Simulation summary

Formula; System; Method; Remark; Result
clean, stepped (001) surface of silicon (2×1, SB steps, rebonded edge); reaction AsH2C(CH3)3(g) → AsHC(CH3)3* + H* (dissociative adsorption) at two neighbouring rebonded atoms at a step's foot (bare Si and bare Si), 4.73 nm² supercell; transition-state theory on rev-vdW-DF2//r2SCAN+rVV10; "r2SCAN+rVV10 missed its lab check on barriers; other bonds change too; the steps were kept buckled, though a level form with spins is lower in some methods"; "log10 of the rate constant in s⁻¹ from the adsorbed state at 400 °C 11.7; log10 of the rate constant in s⁻¹ from the adsorbed state at 600 °C 11.9; log10 of the rate constant in s⁻¹ from the adsorbed state at 800 °C 12.1; log10 of the rate constant in s⁻¹ from the adsorbed state at 1000 °C 12.2"
otherwise H-terminated 1 ML Si on Ge(001)-(2×1); reaction Cl* + H* → HCl(g) (recombinative desorption) at neighbouring atoms of two dimers in one row (Si-Cl and Si-H), 2.56 nm² supercell; transition-state theory on RPBE//r2SCAN+rVV10; "r2SCAN+rVV10 missed its lab check on barriers; a state with two lone dangling bonds may have a lower, spin-polarized form; the products lie above the transition state; the saddle may be that of another motion"; "log k (base 10, s⁻¹), 300 °C -9.1; log k (base 10, s⁻¹), 400 °C -5.8; log k (base 10, s⁻¹), 500 °C -3.3"
silanol-terminated SiO₂(101) in the α-cristobalite structure, αOH = 4.9 OH/nm² (single silanols only); "reaction O-Co(C5H5)* + H2O → O-Co(OH)* + CpH (co-reactant's ligand exchange; following O-H* + CoCp2 → O-Co(C5H5)* + CpH; the grafted Co is bonded to one O and one OH of the surface), 1.63 nm² supercell"; transition-state theory on r2SCAN+rVV10; "this method missed its lab check on barriers; a spin crossing wasn't calculated; its electronic state is in doubt; the products lie above the transition state; the reference surface isn't in its lowest form; the reference surface relaxed to a lower form"; "log10 of the rate constant in s⁻¹ from the adsorbed state at 100 °C -0.3; log10 of the rate constant in s⁻¹ from the adsorbed state at 200 °C 2.6; log10 of the rate constant in s⁻¹ from the adsorbed state at 300 °C 4.4; log10 of the rate constant in s⁻¹ from the adsorbed state at 400 °C 5.8"